Calculated properties

GaAs(110) (initially clean) + 4.4 HBr(ads) per nm², removal of one surface atom as AsBr3(g), surface unit cell of 1.35 nm² by r2SCAN+rVV10 (remark: not checked against measurements; an upper bound) -> removal energy (at the easiest site found, with any ligands taken from the surface) 6.28 eV
H-terminated diamond(111), with one H on each top C atom, ordered monolayer of the alkyne C6H10 (C-H* + R-C≡CH → C-CH=CHR*, R = butyl), molecular coverage 5.21 nm⁻², 2 per periodic cell by BEEF-vdW on rev-vdW-DF2 geometries (remark: not checked against measurements) -> reaction energy per molecule (from the uncoated surface and the gas, negative if favourable) -1.11 eV
uncharged 180° domain wall in a CuInP2S6-type monolayer of CuBiP2S6, started between two rows of mobile ions, two walls per 4 cells by r2SCAN+rVV10 (remark: not checked against measurements; the wall may be at a saddle, and functionals differ widely) -> wall energy (negative if stripes are preferred) -2.48 meV/Å, wall width (from the steepest gradient between rows) 5.6 Å, peak polar displacement between the walls as a share of the uniform layer's 0.99
beta-Si3N4, Mg_Si–Si_N complex, at the N site with 3 Si neighbors (average distance 1.74 Å), spin moment 0 μB in the +3 charge state and 1 μB in the +2 charge state by HISS (remark: it has rearranged away from the named sites; one vibration describes it poorly; such values missed their lab check) -> Huang Rhys factor (charge +3, from the geometry of charge +2) 41, effective phonon energy (charge +3, along the +3/+2 configuration coordinate) 23 meV, Huang Rhys factor (charge +2, from the geometry of charge +3) 41, effective phonon energy (charge +2, along the +3/+2 configuration coordinate) 25 meV, emission width at 0 K (electron capture at charge +3) 0.44 eV, emission width at 0 K (hole capture at charge +2) 0.45 eV
wurtzite AlN [P63mc], C on N's site next to Zr on Al's site, charge +1, spin 1/2, about C3v symmetry, nucleus: Zr with 3 N at 2.04 Å and 1 C at 2.10 Å, part of the defect, 2.1 Å from the atom with the most spin by DFT-HSE06 (remark: the isotropic part lacks core polarization) -> axial ⁹¹Zr hyperfine coupling b (A∥ = a + 2b) -22.9 MHz
ordered Hf0.5Zr0.5O2 [Pc, No. 7], F_O–La_Zr complex, polar orthorhombic phase, Hf and Zr in alternate (001) planes, charge +1, spin 1/2, on the O site with 2 Hf and 1 Zr at a mean 2.11 Å, about C1 symmetry, nucleus: O with 1 O at 2.07 Å, 1 Hf at 2.09 Å, 1 Zr at 2.12 Å and 1 La at 2.32 Å, with the most spin by DFT-HSE06 (remark: a lower, rearranged state exists) -> isotropic ¹⁷O hyperfine coupling a -61.2 MHz, axial ¹⁷O hyperfine coupling b (A∥ = a + 2b) -86.3 MHz, quadrupole coupling eQVzz/h of ¹⁷O -8.99 MHz, field-gradient asymmetry η 0.39, net spin on the atom (in its Voronoi cell) 0.524 electrons, net s spin on the atom (in its PAW sphere) 0.011 electrons
PtAl2 [Fm-3m, No. 225], freestanding 1.15-nm-diameter nanowire oriented along the [100] direction, wire stoichiometry Al24Pt12, 36 atoms in the 1D unit cell by PBEsol on rescaled r2SCAN geometries (remark: not checked against measurements; partly reconstructed from the ideal cut) -> excess energy over the bulk crystal (0 K) 0.628 eV/atom, excess energy per nominal surface area (0 K) 1.70 J/m²
amorphous oxide of In and Zn in the atomic ratio 1:5, O atom (neighbours Zn at 2.07 Å (which has 4 O), In at 2.11 Å (4 O), In at 2.12 Å (4 O), Zn at 2.23 Å (4 O); 2.32 Å from the defect) at an O vacancy (charge +2; the missing O was bonded to 3 In and 1 Zn; nearest metals In at 2.3 Å, In at 2.4 Å, In at 2.7 Å, Zn at 2.8 Å and Zn at 3.2 Å), broadened by 1 eV, energy scale aligned to the experimental peak of ZnO by LAK with a full core hole on r2SCAN geometries (remark: such values missed their lab check; a learned potential made the glass) -> onset of the O K-edge absorption (where the cross-section reaches 0.25 Mb) 531.39 eV, centroid of the O K-edge absorption (over 528 to 548 eV) 538.07 eV, peak energy of the O K-edge absorption (1st of 4 peaks) 534.1 eV, peak energy of the O K-edge absorption (2nd of 4 peaks) 535.9 eV, peak energy of the O K-edge absorption (3rd of 4 peaks) 544.7 eV, peak energy of the O K-edge absorption (4th of 4 peaks) 546.7 eV
bixbyite In2O3 [Ia-3, No. 206], Tc_In, 6-coordinate In site, mean In–O bond length 2.18 Å, spin-only moments 2 μB (charge +2) and 3 μB (charge +1), charge +2 in a higher-lying local minimum by HISS (remark: such values missed their lab check) -> relaxation energy (charge +2, from the geometry of charge +1) 0.99 eV, Huang Rhys factor (charge +2, from the geometry of charge +1) 19, effective phonon energy (charge +2, along the +2/+1 configuration coordinate) 48 meV, relaxation energy (charge +1, from the geometry of charge +2) 1.06 eV, Huang Rhys factor (charge +1, from the geometry of charge +2) 21, effective phonon energy (charge +1, along the +2/+1 configuration coordinate) 47 meV
VN [P-6m2], Li migration by the interstitial mechanism by DFT-r2SCAN (remark: a structure wasn't relaxed in its final electronic state) -> Bader charge of Li (in the lowest state) 0.75 e, magnetic moment of Li (in the lowest state) 0 μB, relaxation volume (in the lowest state) 6.3 Å³, shortest Li-N distance (in the lowest state) 1.66 Å, shortest Li-V distance (in the lowest state) 2.13 Å
second intermediate in the aqueous cleavage of the Si-Si bond of Si(OH)2-Si on an edge of a ten-atom cage cut from silicon and capped with H, as on a (100) face (a cluster model of silicon) by NH2O⁻, 3 further explicit waters, etchant at 1 mol/L, associative path; at this point: with the bond broken and a new group on the center by ωB97M-V/SMD//B3LYP-D4 -> intrinsic atomic orbital charge on the central Si 1.56 e, intrinsic atomic orbital charge on the leaving Si -0.40 e
amorphous In-Ga oxide (In:Ga = 2:1), O atom (bonded to 4 In; 3.19 Å from the defect) at interstitial H (charge +1; as a hydroxyl; nearest metals In at 2.3 Å, Ga at 2.4 Å, Ga at 2.7 Å, In at 3.0 Å and In at 3.2 Å) by HSE06 on r2SCAN geometries (remark: such values missed their lab check; a learned potential made the glass) -> quadrupole coupling C_Q of ¹⁷O -3.06 MHz